DFT results

Compound; experimental value; Functional; Remark; Result
In (101)/scheelite-structured SrMoO4 (001); -; r²SCAN+rVV10 with HSE06 band edges; -; electron barrier 0.77 eV
Tl–Si (110) interface; -; r²SCAN with HSE06 band edges; -; "electron barrier 0.71 eV; hole barrier 0.41 eV"
film of TiC (100) on CaTiO3 (001); -; r²SCAN+rVV10 with HSE06 band edges; this method failed a lab check: a barrier's change between two metals on one substrate; "electron barrier 0.42 eV; hole barrier 3.51 eV"
film of MoSi2 (001) on GeS (100); -; r²SCAN+rVV10 with HSE06 band edges; this method failed a lab check: a barrier's change between two metals on one substrate; "electron barrier 0.65 eV; hole barrier 1.04 eV"
Pd2B–4H-SiC (0001) interface; -; r²SCAN with HSE06 band edges; this method failed its lab check; "electron barrier 1.65 eV; hole barrier 1.49 eV"
Hf2Ga on O-terminated diamond(110); -; r²SCAN with HSE06 band edges; this method failed its lab check; "electron barrier 2.97 eV; hole barrier 2.33 eV"
Pmmn Cu3Al(001) on Pnna GeAsSe(001); -; r²SCAN+rVV10 with HSE06 band edges; this method failed a lab check: a barrier's change between two metals on one substrate; "electron barrier 0.78 eV; hole barrier 1.49 eV"
HfNi2Si2–In2AsP (001) interface; -; r²SCAN with HSE06 band edges; this method failed its lab check; "electron barrier 0.12 eV; hole barrier 0.63 eV"
Re–GaSb (001) interface; -; r²SCAN with HSE06 band edges; "this method failed a lab check: a barrier's change between two contacts on one III–V crystal; this method failed a lab check: a barrier's change between two nitrides or other such compounds on Si or Ge"; "electron barrier 0.48 eV; hole barrier 0.06 eV"
Nb2AlC–c-BN (001) interface; -; r²SCAN with HSE06 band edges; this method failed its lab check; "electron barrier 2.00 eV; hole barrier 3.78 eV"
P6/mmm HfB2(10-11) on C2/c Lu2SiO5(20-1); -; r²SCAN+rVV10 with HSE06 band edges; this method failed a lab check: a barrier's change between two metals on one substrate; "electron barrier 2.57 eV; hole barrier 3.95 eV"
TaSi2–Ga2AsSb (001) interface; -; r²SCAN with HSE06 band edges; "this method failed a lab check: a barrier's change between two contacts on one III–V crystal; this method failed a lab check: a barrier's change between two nitrides or other such compounds on Si or Ge"; "electron barrier 0.06 eV; hole barrier 0.35 eV"
ScSi–InGaP2 (001) interface; -; r²SCAN with HSE06 band edges; "this method failed a lab check: a barrier's change between two contacts on one III–V crystal; this method failed a lab check: a barrier's change between two nitrides or other such compounds on Si or Ge"; "electron barrier 0.61 eV; hole barrier 1.12 eV"
film of Nb2C (100) on 4H SiC (10-10); -; r²SCAN+rVV10 with HSE06 band edges; this method failed a lab check: a barrier's change between two metals on one substrate; "electron barrier 1.79 eV; hole barrier 1.35 eV"
film of NiSi2 (111) on ScN (100); -; r²SCAN+rVV10 with HSE06 band edges; this method failed a lab check: a barrier's change between two metals on one substrate; "electron barrier -0.16 eV; hole barrier 1.08 eV"
Zr2Ga–AlN (0001) interface; -; r²SCAN with HSE06 band edges; this method failed its lab check; "electron barrier 2.48 eV; hole barrier 3.12 eV"
film of Cr (110) on InAs (110); -; r²SCAN+rVV10 with HSE06 band edges; this method failed a lab check: a barrier's change between two metals on one substrate; "electron barrier -0.64 eV; hole barrier 0.93 eV"
Cu (111)/ZrO2 (210) (polar orthorhombic hafnia type); Cu on ZrO2: Schottky barrier for electrons 3.25 eV (ALD film on (100) Si, internal photoemission); r²SCAN+rVV10 with HSE06 band edges; -; electron barrier 2.06 eV
P63/mmc C(0001) on C2/m In2Si2O7(110); -; r²SCAN+rVV10 with HSE06 band edges; this method failed a lab check: a barrier's change between two metals on one substrate; "electron barrier 0.68 eV; hole barrier 4.10 eV"
film of NbAs2 (10-1) on cubic CdSe (100); -; r²SCAN+rVV10 with HSE06 band edges; this method failed a lab check: a barrier's change between two metals on one substrate; "electron barrier 0.15 eV; hole barrier 1.24 eV"
Pt3Zn–c-BN (001) interface; -; r²SCAN with HSE06 band edges; this method failed its lab check; "electron barrier 3.91 eV; hole barrier 1.87 eV"
I4/mcm Zr2Ni(110) on P21/m TiS3(10-1); -; r²SCAN+rVV10 with HSE06 band edges; this method failed a lab check: a barrier's change between two metals on one substrate; "electron barrier 0.29 eV; hole barrier 0.79 eV"
film of FeRh (110) on hexagonal Si3N4 (11-20); -; r²SCAN+rVV10 with HSE06 band edges; this method failed a lab check: a barrier's change between two metals on one substrate; "electron barrier 4.20 eV; hole barrier 1.59 eV"
FeCo2Si on Si(111); -; r²SCAN with HSE06 band edges; this method failed its lab check; "electron barrier 0.42 eV; hole barrier 0.70 eV"
MgSiO3 gate dielectric on Si; -; r²SCAN with hybrid band edges; "a learned potential made the glass; this method failed its lab check"; "electron barrier 2.163 eV; hole barrier 4.581 eV"
Au (001)/spinel-structured ZnAl2O4 (001); -; r²SCAN+rVV10 with HSE06 band edges; -; electron barrier 2.66 eV
Y5Si3–Si (111) interface, with Sb segregated at the interface; -; r²SCAN with HSE06 band edges; this method failed its lab check; "electron barrier 0.31 eV; hole barrier 0.81 eV"
film of Ta (110) on Ge2Sb2Te5 (0001); -; r²SCAN+rVV10 with HSE06 band edges; this method failed a lab check: a barrier's change between two metals on one substrate; "electron barrier 0.11 eV; hole barrier 0.22 eV"
Y0.8Al0.2O1.5 gate dielectric on GaN; -; r²SCAN with hybrid band edges; "a learned potential made the glass; this method failed a lab check: barrier for electrons"; electron barrier 1.846 eV
PtSi–Si (110) interface, with Er segregated at the interface; -; r²SCAN with HSE06 band edges; "this method failed its lab check; 4f levels left out"; "electron barrier 0.56 eV; hole barrier 0.56 eV"
film of Co2FeAl (111) on MoSe2 (0001); -; r²SCAN+rVV10 with HSE06 band edges; this method failed a lab check: a barrier's change between two metals on one substrate; "electron barrier 0.57 eV; hole barrier 0.83 eV"
TiSb2–AlGaN2 (0001) interface; -; r²SCAN with HSE06 band edges; this method failed its lab check; "electron barrier 1.04 eV; hole barrier 3.14 eV"